Relaxed structures from a DFT study of the P vacancy at the In core of the 90° Shockley partial in InP (F-43m)

They can include metastable forms and reference structures, such as a clean host or a free molecule. Learned potentials proposed many of the starting structures, and made any amorphous part.

The defect in the dipole's cell (In288P287, charge +3), relaxed in r2SCAN:
575
Lattice="20.4103 -20.5032 0.021 22.9027 20.5032 -0.0398 0 0 16.707" pbc="T T T"
P 11.414 -10.678 0.019
P 18.674 -10.675 0.008
P 25.878 -10.663 0.005
In 13.832 -9.797 0.01
In 21.09 -9.826 0.006
In 28.275 -9.81 0.001
P 21.134 -7.264 0.009
P 28.301 -7.259 0.008
In 16.321 -6.392 0.021
In 23.545 -6.402 0.007
In 30.7 -6.419 0.029
P 30.78 -3.856 0.014
P 37.695 -3.92 0.001
P 16.436 -3.82 0.034
P 23.685 -3.841 0.003
In 18.9 -2.982 0.018
In 26.094 -2.96 -0.003
P 3.522 -0.459 0.007
In 21.689 0.443 0.017
In 14.892 0.675 0.036
P 36.886 2.937 -0.009
P 22.039 2.985 0.001
In 17.349 3.905 0
In 24.47 3.864 -0.004
P 17.408 6.439 0.012
P 24.585 6.418 0
P 31.879 6.354 0.039
In 34.305 7.237 -0.008
In 12.654 7.271 -0.015
In 19.815 7.278 0.002
In 27.01 7.261 0.003
P 12.649 9.804 -0.002
P 19.826 9.827 0.008
P 27.047 9.824 -0.005
In 15.042 10.645 0.04
In 22.225 10.688 -0.007
In 29.468 10.674 0.005
P 22.172 13.245 -0.015
P 29.445 13.245 -0.021
In 17.392 14.037 0
In 24.574 14.094 -0.026
In 19.641 17.5 -0.034
P 19.235 -0.432 0.061
In 31.864 3.774 0.113
P 15.005 13.189 0.095
In 33.185 -3.077 0.292
P 33.939 -0.607 0.901
P 36.014 -0.621 1.74
P 12.677 -3.684 1.997
P 30.043 -0.495 2.009
In 25.362 0.445 1.996
In 40.863 0.452 2.034
In 6.786 3.874 2.031
In 9.059 7.305 2.046
In 23.225 17.513 2.043
P 22.867 20.063 2.035
P 17.636 -17.503 2.085
In 20.044 -16.645 2.088
P 19.918 -14.092 2.092
P 27.096 -14.083 2.079
In 15.029 -13.272 2.097
In 22.321 -13.238 2.09
P 15.033 -10.687 2.096
P 22.287 -10.683 2.092
P 29.448 -10.665 2.088
In 31.856 -9.877 2.095
In 10.205 -9.802 2.111
In 17.463 -9.832 2.099
In 24.686 -9.823 2.093
P 17.514 -7.259 2.106
P 24.719 -7.269 2.092
P 31.842 -7.345 2.099
P 10.211 -7.205 2.095
In 19.945 -6.412 2.099
In 27.118 -6.418 2.092
In 12.643 -6.332 2.061
P 27.221 -3.862 2.082
P 5.192 -3.845 2.089
P 20.086 -3.848 2.101
In 36.515 -3.134 2.105
In 7.594 -2.96 2.059
In 15.209 -2.951 2.102
In 22.517 -2.976 2.087
In 29.618 -3.035 2.098
P 7.189 -0.419 2.079
P 22.908 -0.432 2.066
In 4.733 0.437 2.057
P 4.416 2.982 2.061
P 18.441 2.983 2.097
P 25.69 2.99 2.067
P 11.415 3.069 2.093
In 35.547 3.714 2.079
In 28.152 3.818 2.075
In 13.788 3.942 2.142
In 20.867 3.85 2.087
P 35.508 6.313 2.068
P 20.979 6.405 2.093
P 28.231 6.385 2.084
P 13.823 6.469 2.096
In 30.668 7.221 2.131
In 16.232 7.275 2.108
In 23.388 7.273 2.087
P 16.237 9.815 2.123
P 23.421 9.832 2.084
P 30.694 9.805 2.094
In 18.632 10.67 2.099
In 25.832 10.682 2.079
P 18.582 13.22 2.097
P 25.794 13.245 2.067
In 20.969 14.09 2.077
In 28.205 14.096 2.06
P 20.84 16.646 2.056
In 34.224 -6.524 2.229
P 15.498 -0.385 2.23
In 18.055 0.448 2.155
P 33.033 2.884 2.252
P 34.165 -3.988 2.415
In 10.915 0.585 2.496
In 32.349 0.416 2.65
In 28.817 0.428 4.04
In 37.096 0.431 3.991
P 3.586 -0.446 4.148
P 26.427 -0.439 4.131
P 39.583 -0.429 4.054
In 1.162 0.438 4.143
In 8.345 0.578 4.121
P 36.858 2.973 4.148
In 39.298 3.84 4.128
In 10.299 4.054 4.149
P 24.443 16.651 4.136
In 19.644 17.534 4.133
P 21.247 -17.517 4.173
In 23.639 -16.652 4.171
P 16.279 -14.102 4.18
P 23.514 -14.103 4.179
In 18.7 -13.248 4.18
In 25.903 -13.246 4.174
P 11.415 -10.692 4.195
P 18.677 -10.686 4.182
P 25.857 -10.699 4.18
In 28.248 -9.858 4.181
In 13.829 -9.793 4.177
In 21.092 -9.834 4.181
P 21.138 -7.274 4.181
P 28.246 -7.321 4.184
P 13.857 -7.194 4.163
In 30.658 -6.581 4.195
In 8.966 -6.378 4.189
In 16.31 -6.379 4.187
In 23.546 -6.408 4.179
P 30.636 -4.06 4.172
P 23.678 -3.851 4.173
P 37.708 -3.891 4.206
P 8.914 -3.751 4.173
P 16.42 -3.802 4.189
In 11.426 -3.342 4.163
In 3.938 -2.994 4.175
In 18.896 -2.98 4.183
In 26.085 -2.986 4.167
P 19.254 -0.433 4.208
In 21.724 0.44 4.158
P 29.348 2.946 4.185
P 22.052 2.985 4.167
P 7.954 3.093 4.152
P 14.94 3.056 4.198
In 17.346 3.885 4.203
In 24.483 3.851 4.156
P 31.873 6.345 4.244
P 17.405 6.428 4.197
P 24.595 6.411 4.168
P 10.255 6.559 4.16
In 34.306 7.219 4.164
In 12.661 7.337 4.182
In 19.809 7.274 4.184
In 27.018 7.262 4.168
P 19.826 9.823 4.184
P 27.055 9.83 4.166
P 12.644 9.863 4.182
In 15.056 10.642 4.22
In 22.224 10.687 4.174
In 29.476 10.682 4.176
P 22.174 13.243 4.165
P 29.451 13.265 4.156
In 17.398 14.059 4.192
In 24.575 14.095 4.156
In 31.846 3.765 4.335
P 15.028 13.175 4.271
In 14.388 0.575 4.377
In 32.922 -3.115 4.494
P 32.244 -0.627 5.132
In 11.725 0.542 5.688
P 30.164 -0.626 5.952
P 36.129 -0.493 6.137
In 40.841 0.441 6.144
In 29.577 -3.12 6.245
P 7.213 -0.414 6.177
P 22.903 -0.433 6.242
In 4.762 0.443 6.213
In 25.326 0.46 6.239
P 4.415 2.985 6.237
P 11.436 3.053 6.189
In 28.117 3.849 6.245
P 25.8 13.247 6.244
P 20.843 16.665 6.225
In 23.231 17.529 6.223
P 22.884 20.08 6.185
P 17.617 -17.511 6.259
In 20.034 -16.658 6.262
P 19.909 -14.102 6.27
P 27.095 -14.066 6.272
In 15.073 -13.229 6.271
In 22.314 -13.249 6.27
P 15.051 -10.657 6.263
P 22.279 -10.691 6.273
P 29.448 -10.646 6.281
In 31.854 -9.851 6.3
In 10.21 -9.804 6.285
In 17.479 -9.819 6.268
In 24.677 -9.831 6.268
P 17.525 -7.253 6.261
P 24.705 -7.277 6.272
P 31.844 -7.317 6.308
P 10.219 -7.206 6.28
In 12.664 -6.356 6.279
In 19.953 -6.407 6.267
In 27.105 -6.443 6.275
P 27.183 -3.891 6.269
P 5.203 -3.841 6.26
P 20.093 -3.847 6.261
P 12.732 -3.722 6.292
In 7.608 -2.958 6.287
In 22.522 -2.976 6.261
In 36.509 -3.04 6.279
In 15.263 -2.905 6.293
In 18.092 0.452 6.312
P 18.486 2.988 6.279
P 25.671 3.002 6.254
In 35.643 3.84 6.279
In 6.774 3.895 6.256
In 20.897 3.855 6.264
In 13.807 3.967 6.276
P 20.996 6.412 6.267
P 28.221 6.408 6.264
P 35.558 6.401 6.255
P 13.836 6.492 6.266
In 30.655 7.249 6.309
In 9.058 7.324 6.264
In 16.244 7.289 6.293
In 23.403 7.275 6.258
P 16.245 9.828 6.309
P 23.43 9.834 6.26
P 30.691 9.825 6.272
In 18.642 10.672 6.274
In 25.841 10.683 6.256
P 18.597 13.219 6.271
In 20.977 14.107 6.251
In 28.21 14.099 6.25
In 34.237 -6.511 6.375
P 15.616 -0.362 6.41
P 33.219 2.942 6.433
P 34.19 -3.971 6.49
In 33.846 0.467 6.822
P 10.703 -0.433 7.888
In 29.112 0.437 8.193
In 37.372 0.408 8.169
P 21.247 -17.519 8.347
P 13.889 -7.231 8.347
P 16.467 -3.838 8.345
In 11.273 -2.918 8.291
P 3.657 -0.422 8.345
P 19.345 -0.447 8.336
P 26.616 -0.427 8.256
P 39.767 -0.443 8.276
In 1.189 0.435 8.319
In 21.757 0.448 8.328
In 8.318 0.464 8.298
P 36.888 2.94 8.347
P 7.952 3.003 8.321
P 29.381 2.977 8.314
P 15.007 3.132 8.345
In 10.303 3.915 8.311
In 24.49 3.871 8.346
In 39.303 3.855 8.324
P 10.268 6.455 8.317
In 34.304 7.236 8.348
P 27.05 9.829 8.349
In 22.241 10.708 8.349
P 29.442 13.245 8.339
P 22.188 13.265 8.34
In 24.591 14.114 8.334
P 24.469 16.673 8.311
In 19.646 17.504 8.321
In 23.639 -16.656 8.351
P 16.284 -14.088 8.365
P 23.521 -14.1 8.356
In 18.704 -13.238 8.362
In 25.899 -13.204 8.352
P 11.414 -10.68 8.379
P 18.674 -10.675 8.362
P 25.877 -10.656 8.358
In 13.837 -9.814 8.359
In 21.09 -9.824 8.361
In 28.271 -9.796 8.366
P 21.132 -7.261 8.362
P 28.298 -7.248 8.369
In 8.95 -6.388 8.374
In 16.332 -6.4 8.353
In 23.544 -6.398 8.361
In 30.699 -6.414 8.385
P 30.777 -3.851 8.37
P 37.699 -3.914 8.356
P 8.867 -3.821 8.37
P 23.683 -3.835 8.355
In 3.972 -2.976 8.359
In 18.922 -2.983 8.355
In 26.092 -2.957 8.35
P 22.07 2.993 8.352
In 17.385 3.933 8.365
P 24.596 6.425 8.352
P 31.878 6.354 8.394
P 17.447 6.468 8.372
In 12.654 7.303 8.357
In 19.842 7.304 8.359
In 27.018 7.266 8.356
P 12.648 9.831 8.356
P 19.845 9.85 8.364
In 15.046 10.657 8.398
In 29.469 10.675 8.362
P 15.008 13.2 8.45
In 17.396 14.044 8.355
In 31.862 3.774 8.468
In 33.183 -3.075 8.647
In 14.608 0.618 8.587
P 33.934 -0.605 9.258
In 12.097 0.608 9.806
P 36.01 -0.619 10.094
P 12.75 -3.717 10.303
In 25.38 0.45 10.348
P 17.646 -17.5 10.439
In 20.057 -16.645 10.441
P 19.921 -14.091 10.447
P 27.095 -14.063 10.427
In 22.326 -13.239 10.446
P 22.286 -10.682 10.448
P 29.45 -10.669 10.442
In 24.685 -9.82 10.449
P 24.714 -7.264 10.45
In 12.662 -6.306 10.402
P 27.214 -3.855 10.441
In 22.515 -2.968 10.441
In 15.275 -2.936 10.42
P 30.031 -0.491 10.366
P 22.934 -0.427 10.41
In 4.864 0.437 10.444
In 40.893 0.456 10.378
P 4.412 2.971 10.416
P 11.435 3.034 10.382
P 18.512 2.997 10.444
P 25.7 2.996 10.424
In 35.547 3.715 10.433
In 28.158 3.824 10.431
In 6.761 3.899 10.393
In 20.909 3.871 10.443
In 13.788 3.972 10.402
P 35.508 6.314 10.424
P 21.007 6.423 10.446
P 28.237 6.392 10.438
P 13.844 6.497 10.448
In 9.067 7.298 10.396
In 23.41 7.291 10.443
P 23.437 9.849 10.439
P 30.701 9.815 10.449
In 25.848 10.702 10.437
P 25.816 13.265 10.424
In 20.977 14.1 10.432
In 28.229 14.124 10.43
P 20.85 16.656 10.41
In 23.236 17.522 10.398
P 22.909 20.074 10.368
In 15.029 -13.268 10.454
P 15.032 -10.682 10.456
In 31.853 -9.869 10.456
In 10.21 -9.782 10.47
In 17.461 -9.828 10.451
P 17.51 -7.256 10.456
P 31.842 -7.338 10.457
P 10.23 -7.189 10.455
In 19.94 -6.407 10.452
In 27.113 -6.412 10.453
P 5.237 -3.814 10.453
P 20.084 -3.843 10.455
In 36.514 -3.131 10.458
In 29.613 -3.032 10.454
In 7.654 -2.924 10.487
P 15.938 -0.455 10.477
P 7.354 -0.367 10.516
In 18.302 0.446 10.461
In 30.672 7.231 10.487
In 16.25 7.292 10.456
P 16.248 9.831 10.478
In 18.641 10.682 10.453
P 18.59 13.231 10.452
In 34.224 -6.52 10.584
P 33.031 2.884 10.606
P 34.164 -3.985 10.77
In 32.341 0.417 11.005
P 12.307 -0.409 12.218
In 37.1 0.433 12.339
P 39.589 -0.428 12.39
In 28.81 0.431 12.402
P 21.251 -17.518 12.53
In 23.645 -16.659 12.532
P 16.28 -14.097 12.536
P 23.518 -14.107 12.533
In 18.7 -13.242 12.533
In 25.907 -13.246 12.532
P 11.417 -10.686 12.549
P 18.673 -10.678 12.539
P 25.858 -10.698 12.536
In 28.252 -9.867 12.537
In 13.825 -9.77 12.535
In 21.088 -9.827 12.536
P 21.129 -7.265 12.54
P 28.246 -7.327 12.538
P 13.849 -7.175 12.525
In 16.304 -6.38 12.541
In 23.538 -6.402 12.537
In 9.022 -6.262 12.54
P 30.634 -4.06 12.527
P 16.42 -3.812 12.55
P 23.669 -3.843 12.534
P 9.069 -3.651 12.537
In 3.947 -2.989 12.528
In 18.893 -2.978 12.542
In 26.078 -2.979 12.526
In 11.628 -2.882 12.459
P 3.62 -0.436 12.498
P 26.416 -0.431 12.5
In 1.19 0.438 12.488
In 14.7 0.433 12.492
In 21.809 0.445 12.535
P 29.347 2.948 12.543
P 14.931 2.99 12.468
P 22.075 2.995 12.531
P 36.861 2.975 12.5
P 7.899 3.085 12.495
In 39.301 3.844 12.479
In 17.321 3.859 12.513
In 24.5 3.863 12.517
In 10.267 3.968 12.465
P 17.41 6.409 12.539
P 24.609 6.423 12.525
P 10.262 6.497 12.486
In 34.307 7.226 12.518
In 12.652 7.323 12.526
In 19.809 7.268 12.53
In 27.031 7.279 12.523
P 19.829 9.82 12.535
P 27.074 9.848 12.52
P 12.641 9.853 12.537
In 22.226 10.688 12.527
In 29.496 10.72 12.528
P 22.179 13.245 12.518
P 29.506 13.305 12.509
In 17.396 14.058 12.545
In 24.58 14.099 12.509
P 24.449 16.656 12.49
In 19.643 17.535 12.484
In 30.655 -6.58 12.552
P 37.708 -3.891 12.558
P 19.379 -0.447 12.577
P 31.875 6.349 12.599
In 15.052 10.638 12.572
P 15.027 13.172 12.624
In 8.373 0.575 12.718
In 31.846 3.768 12.69
In 32.92 -3.115 12.849
P 32.242 -0.627 13.486
In 10.879 0.65 14.043
P 30.162 -0.627 14.308
P 36.131 -0.495 14.484
In 40.831 0.439 14.484
P 11.431 3.087 14.546
In 13.796 3.923 14.516
P 22.868 20.076 14.512
P 17.614 -17.512 14.611
In 20.031 -16.657 14.613
P 19.909 -14.1 14.622
P 27.096 -14.071 14.633
In 15.071 -13.218 14.625
In 22.315 -13.248 14.62
P 22.278 -10.691 14.625
P 29.454 -10.679 14.629
P 15.046 -10.643 14.621
In 10.209 -9.787 14.634
In 17.475 -9.809 14.627
In 24.678 -9.833 14.623
P 24.704 -7.279 14.625
P 10.223 -7.194 14.626
P 17.513 -7.241 14.629
In 19.944 -6.402 14.63
In 27.104 -6.446 14.627
In 12.645 -6.295 14.63
P 5.203 -3.856 14.606
P 27.182 -3.893 14.622
P 20.08 -3.84 14.633
In 29.576 -3.12 14.6
In 7.611 -2.962 14.586
In 22.513 -2.973 14.626
In 36.508 -3.042 14.63
In 4.68 0.431 14.643
In 18.18 0.445 14.631
In 25.324 0.461 14.622
P 4.409 2.981 14.608
P 18.46 2.989 14.618
P 25.671 3.003 14.619
In 35.644 3.842 14.631
In 6.774 3.89 14.608
In 20.882 3.854 14.613
In 28.118 3.852 14.605
P 20.988 6.408 14.62
P 28.223 6.412 14.62
P 35.559 6.403 14.607
P 13.837 6.455 14.599
In 9.073 7.282 14.595
In 16.236 7.277 14.622
In 23.398 7.271 14.611
P 23.427 9.829 14.613
P 30.694 9.832 14.624
In 18.636 10.663 14.623
In 25.839 10.678 14.607
P 18.592 13.21 14.623
P 25.8 13.239 14.596
In 20.971 14.101 14.601
In 28.212 14.09 14.588
P 20.836 16.659 14.576
In 23.221 17.524 14.571
In 31.853 -9.862 14.654
P 31.843 -7.326 14.662
In 34.235 -6.516 14.728
P 12.699 -3.697 14.666
In 15.213 -2.982 14.659
P 7.071 -0.456 14.658
P 15.702 -0.44 14.663
P 22.9 -0.43 14.655
In 30.657 7.255 14.663
P 16.241 9.816 14.658
P 34.19 -3.974 14.843
P 33.222 2.943 14.785
In 33.848 0.467 15.172
In 37.371 0.405 16.518
P 26.622 -0.432 16.624
P 39.765 -0.446 16.624
In 29.116 0.437 16.551
P 21.235 -17.516 16.704
In 23.628 -16.65 16.706
P 16.283 -14.088 16.714
P 23.518 -14.096 16.71
In 18.703 -13.238 16.713
In 25.903 -13.212 16.709
P 13.872 -7.206 16.701
In 8.954 -6.377 16.708
P 8.872 -3.805 16.692
In 3.945 -2.999 16.692
In 11.252 -2.816 16.662
P 10.941 -0.261 16.69
In 1.099 0.433 16.68
In 8.352 0.405 16.667
P 7.96 2.961 16.67
P 29.383 2.976 16.669
P 14.896 3.157 16.693
In 10.293 3.906 16.656
In 39.299 3.854 16.674
P 10.262 6.443 16.686
P 24.444 16.651 16.66
